Computed values

According to r2SCAN+rVV10 with HSE06 band edges, a MoSe₂(0001) (P6₃/mmc)/ZnSe(110) (F4̄3m) junction has a valence offset (film less substrate) of 0.882 eV and a conduction offset (film less substrate) of -0.0587 eV.
At the r2SCAN+rVV10 with HSE06 band edges level, P63mc ZnO(10-10) on I4/mmm Ba2ZrS4(001) shows a valence offset (film less substrate) of -0.599 eV and a conduction offset (film less substrate) of 0.561 eV.
According to r2SCAN+rVV10 with HSE06 band edges, a CaS(100) (Fm3̄m)/KNbO₃(100) (Amm2) junction has a valence offset (film less substrate) of 1.76 eV and a conduction offset (film less substrate) of 1.87 eV.
At the r2SCAN+rVV10 with HSE06 band edges level, a Ba₃V₂O₈(0001) (R3̄m)/Ba₅Nb₄O₁₅(0001) (P3̄m1) junction shows a valence offset (film less substrate) of -0.0993 eV and a conduction offset (film less substrate) of 1.14 eV.
According to r2SCAN+rVV10 with HSE06 band edges, a NaMgF₃(010) (Pnma)/Bi₂TeO₆(010) (Cmce) junction, fit 2 has a valence offset (film less substrate) of -2.46 eV and a conduction offset (film less substrate) of 4.19 eV.
According to r2SCAN+rVV10 with HSE06 band edges, P42/nmc ZrO2(001) on Fm-3m GeTe(110), fit 3 has a valence offset (film less substrate) of -4.41 eV and a conduction offset (film less substrate) of 1.01 eV.
According to r2SCAN+rVV10 with HSE06 band edges, P21/c Ba2TiO4(001) on Imma SiB3(110) has a valence offset (film less substrate) of -3.20 eV and a conduction offset (film less substrate) of 0.375 eV.
At the r2SCAN+rVV10 with HSE06 band edges level, a GaAs(111)B (F4̄3m)/La₂O₂S(0001) (P3̄m1) junction shows a valence offset (film less substrate) of 1.68 eV and a conduction offset (film less substrate) of -1.10 eV.
At the r2SCAN+rVV10 with HSE06 band edges level, a LuVO₄(100) (I4₁/amd)/InSe(0001) (P6₃/mmc) junction shows a valence offset (film less substrate) of -3.15 eV and a conduction offset (film less substrate) of 0.150 eV.
According to r2SCAN+rVV10 with HSE06 band edges, a HfO₂(001) (Pbca)/BaS(100) (Fm3̄m) junction has a valence offset (film less substrate) of -1.80 eV and a conduction offset (film less substrate) of 1.14 eV.
According to r2SCAN+rVV10 with HSE06 band edges, R-3m KSmS2(10-14) on I-42m Cu2HgSiTe4(110) (remark: 4f levels left out) has a valence offset (film less substrate) of -1.21 eV and a conduction offset (film less substrate) of 1.19 eV.
At the r2SCAN+rVV10 with HSE06 band edges level, Pm-3m KTaO3(110) on Pm-3m UO3(110), fit 2 shows a valence offset (film less substrate) of -0.432 eV and a conduction offset (film less substrate) of 0.660 eV.
At the r2SCAN+rVV10 with HSE06 band edges level, P-3m1 CaMg2Sb2(10-11) on P-3m1 CaMg2Bi2(10-11) shows a valence offset (film less substrate) of -0.762 eV and a conduction offset (film less substrate) of -0.158 eV.
According to r2SCAN+rVV10 with HSE06 band edges, a MgCl₂(0001) (P3̄m1)/LaOF(101) (P4/nmm) junction has a valence offset (film less substrate) of -2.43 eV and a conduction offset (film less substrate) of -1.82 eV.
At the r2SCAN+rVV10 with HSE06 band edges level, a Sr₃V₂O₈(0001) (R3̄m)/BaTiO₃(100) (P4mm) junction shows a valence offset (film less substrate) of -0.493 eV and a conduction offset (film less substrate) of 1.46 eV.
According to r2SCAN+rVV10 with HSE06 band edges, a NaCl(100) (Fm3̄m)/ZnIn₂Te₄(100) (I4̄) junction has a valence offset (film less substrate) of -1.85 eV and a conduction offset (film less substrate) of 3.39 eV.